iridium (Fm3̄m), La in solid solution by optB86b-vdW on r²SCAN geometries (remark: the same calculation in r2SCAN missed its lab check on differences between solutes; may not be converged with the cell's size; this route is in doubt) -> equilibrium activation energy of diffusion by vacancies, from its most stable site 3.15 eV